[BEEF-vdW] monoclinic Ge4Sn2Te3Se3 (C2/m): hole mass (harmonic mean over directions) = 0.087 m_e
[mBEEF] C3H6N10O3 (P1), at 4 GPa: hole mass (harmonic mean over directions) = 1.892 m_e
[r2SCAN] monoclinic KAuCl4 (P21/c), +2.4% strain along [010], no Poisson relaxation (remark: doubtful): hole mass (harmonic mean over directions) = 3.037 m_e
[LDA] orthorhombic Cl (Pbca): hole mass (harmonic mean over directions) = 1.383 m_e
[PBEsol] rhombohedral CsIO3 (R3m), -2.4% (0001) biaxial strain, out-of-plane dimension fixed (remark: doubtful: two programs disagree under PBEsol): hole mass (harmonic mean over directions) = 0.573 m_e
[r2SCAN] α-CsPbI3 (Pm-3m): hole mass (harmonic mean over directions) = 0.155 m_e
[r2SCAN] orthorhombic Ba2SrTi3O9 (Amm2), -4.5% (010) biaxial strain, out-of-plane dimension fixed (remark: doubtful): hole mass (harmonic mean over directions) = 1.131 m_e
[r2SCAN] rhombohedral MnNiTe (R3m): hole mass (harmonic mean over directions) = 0.140 m_e, largest spin moment on one atom = 3.995 μB
[LDA] K2Na2PoSe (P4/nmm): hole mass (harmonic mean over directions) = 0.515 m_e, shear modulus (Hill average) = 11.47 GPa, Young's modulus (Hill average) = 29.47 GPa, elastic constant C11 = 40.76 GPa, elastic constant C12 = 8.73 GPa
[rVV10] monoclinic C5FeO5 (C2/c) (remark: doubtful): hole mass (harmonic mean over directions) = 5.855 m_e
[r2SCAN] tetragonal Cs2HfBr5I (I4mm), +2% (110) biaxial strain, out-of-plane dimension fixed: hole mass (harmonic mean over directions) = 1.058 m_e, energy relative to the unstrained cell = 1.795 meV/atom, mean in-plane stress, positive in tension = 0.416 GPa
[PBEsol] orthorhombic PbMgSeTe (Pmn21): hole mass (harmonic mean over directions) = 0.434 m_e, shear modulus (Hill average) = 18.96 GPa, Young's modulus (Hill average) = 48.56 GPa, Poisson's ratio (Hill average) = 0.281, longitudinal speed of sound in a polycrystal = 3.172 km/s
[rVV10] C2N4O4S3 (C2/c), -3% biaxial strain in the (001) plane, other dimensions held: hole mass (harmonic mean over directions) = 3.191 m_e, energy relative to the unstrained cell = 3.627 meV/atom, mean in-plane stress, positive in tension = -1.480 GPa
[r2SCAN] monoclinic KZnSbBr2Cl4 (C2): hole mass (harmonic mean over directions) = 2.803 m_e
[HLE17] Pb2NbIrO6 (Fm-3m), on the lattice of Ba2NbIrO6 (remark: doubtful): hole mass (harmonic mean over directions) = 2.081 m_e
[PBEsol] tetragonal Al2SnTe (I-42d): hole mass (harmonic mean over directions) = 0.178 m_e, shear modulus (Hill average) = 23.14 GPa, Young's modulus (Hill average) = 59.33 GPa, elastic constant C11 = 65.77 GPa, elastic constant C12 = 36.38 GPa